First-principles data

Task: estimate the r2SCAN+rVV10 result for the band of the Ru-C stretch of CH bonded to two C and Ru (mixed with the motion of the slab's own bonds; Ru-Si stretch of Si bonded to Ru and four Si; the lower in wavenumber of 2 such; one mode per cell) at the reacting site after the step Si-H* + RuCp2 → Si-Ru(C5H5)* + CpH on Si(100)-(2×1) with the dangling bond of each dimer atom saturated by H (cell covering 1.2 square nanometres) (remark: the product may have lower forms; less sure, as it couples to atoms that were held).
Answer: share of the named motion in the band 53 %

Q: What does r2SCAN+rVV10 give for the band of the rock of CH3 bonded to N (mixed with the C-C stretch of CH bonded to two C and Hf; the 2nd highest in wavenumber of 3 such; 3 modes per cell) at the reacting site after the step O-H* + HfCp(NMe2)3 → O-Hf(C5H5)(NMe2)2* + HNMe2 on α-cristobalite SiO2(101) surface with 4.9 single silanol groups per nm² (cell covering 1.6 square nanometres) (remark: the product may have lower forms)?
A: The share of the named motion in the band is 60 %.

Q: What does r2SCAN+rVV10 give for the band of the bend of CH bonded to two C and Hf (mixed with the C-C stretch of CH bonded to two C and Hf; the 3rd highest in wavenumber of 5 such; 2 modes per cell) at the reacting site after the step N-H* + HfCp(NMe2)3 → N-Hf(C5H5)(NMe2)2* + HNMe2 on β-Si3N4(0001) with surface densities of 6.0 nm⁻² for NH2 and 6.0 nm⁻² for NH (cell covering 1.5 square nanometres) (remark: the product may have lower forms)?
A: The share of the named motion in the band is 57 %.

Task: estimate the r2SCAN+rVV10 result for the band of the skeletal bend at Hf bonded to six O (mixed with the skeletal bend at Mo bonded to five C and O; skeletal bend at Hf bonded to seven O; one mode per cell) at the reacting site after the step Mo(CO)6 → Mo(CO)5* + CO on hydroxylated monoclinic HfO2(-111), with 2.3 terminal OH and 2.3 bridging OH per nm² (1.3 nm² cell) (remark: the product may have lower forms; less sure, as it couples to atoms that were held).
Answer: share of the named motion in the band 26 %

Task: estimate the r2SCAN+rVV10 result for the band of the bend of SiH bonded to Ge (one mode per cell) at the reacting site after the step SiH3* → SiH* + H2(g) (at two bonded surface atoms (Ge-SiH3 and Ge-H)) on otherwise H-terminated Ge(110) (cell covering 1.4 square nanometres) (remark: the product may have lower forms).
Answer: share of the named motion in the band 69 %

Q: What does r2SCAN+rVV10 give for the band of the bend of OH bonded to two Al (2 modes per cell) at the reacting site after the step O-H* + SiH2Cl2 → O-SiH2Cl* + HCl on hydroxylated α-Al2O3(0001), with 15.3 bridging OH per nm² (1.4 nm² cell) (remark: the product may have lower forms; less sure, as it couples to atoms that were held)?
A: The share of the named motion in the band is 74 %.

Task: estimate the r2SCAN+rVV10 result for the band of the wag of CH2 bonded to C and S (mixed with the rock of CH3 bonded to C; one mode per cell) at the reacting site after the step EtSH → SEt* + H* (EtSH dissociates at a bond to H) on adsorbate-free Co(0001) (cell covering 0.8 square nanometres) (remark: the product may have lower forms).
Answer: share of the named motion in the band 74 %

Q: What does r2SCAN+rVV10 give for the band of the rock of CH3 bonded to C (mixed with the twist of CH2 bonded to C and S; the higher in wavenumber of 2 such; one mode per cell) at the reacting site after the step EtSH → SEt* + H* (EtSH dissociates at a bond to H) on bare Mo(110) (1.1 nm² cell) (remark: the product may have lower forms)?
A: The share of the named motion in the band is 32 %.

Q: What does r2SCAN+rVV10 give for the band of the antisymmetric deformation of CH3 bonded to C (mixed with the antisymmetric deformation of CH3 bonded to N; scissor of CH2 bonded to C and N; 5 modes per cell) at the reacting site after the step N-H* + Hf(NEtMe)4 → N-Hf(NEtMe)3* + HNEtMe on AlN(10-10), with one NH2 on each top Al and one H on each top N (0.9 nm² cell) (remark: noisy force constants; the product may have lower forms)?
A: The share of the named motion in the band is 65 %.

Q: What does r2SCAN+rVV10 give for the band of the rock of CH3 bonded to Si (the highest in wavenumber of 3 such; 3 modes per cell) at the reacting site after the step O-H* + SiMe3(NMe2) → O-SiMe3* + HNMe2 on hydroxylated w-ZnO(0001) with a bridging OH density of 5.6 nm⁻² (cell covering 1.1 square nanometres) (remark: the slab has an unscreened polarization field; the product may have lower forms)?
A: The share of the named motion in the band is 74 %.

Q: What does r2SCAN+rVV10 give for the band of the skeletal bend at N bonded to two C and two Ru (mixed with the rock of CH3 bonded to N; symmetric Ru-N stretch of N bonded to two C and two Ru; the highest in wavenumber of 3 such; one mode per cell) at the reacting site before the step NMe2* + H* → HNMe2 (earlier: HNMe2 dissociates at a bond to H) on adsorbate-free Ru(0001) (cell covering 1.0 square nanometres)?
A: The share of the named motion in the band is 52 %.

Task: estimate the r2SCAN+rVV10 result for the band of the antisymmetric Ga-N stretch of NH bonded to three Ga (mixed with the skeletal bend at NH bonded to three Ga; one mode per cell) at the reacting site before the step H* + H* → H2(g) (at two bonded surface atoms (Ga-H and N-H)) on otherwise clean GaN(10-10) (cell covering 1.3 square nanometres) (remark: less sure, as it couples to atoms that were held).
Answer: share of the named motion in the band 53 %

Task: estimate the r2SCAN+rVV10 result for the band of the bend of OH bonded to Ta (mixed with the Ta-O stretch of OH bonded to Ta; the 3rd highest in wavenumber of 3 such; one mode per cell) on a-Ta2O5 (4.7 OH/nm²) (cell covering 1.3 square nanometres) (remark: one small patch, and a learned potential made the glass; less sure, as it couples to atoms that were held).
Answer: share of the named motion in the band 61 %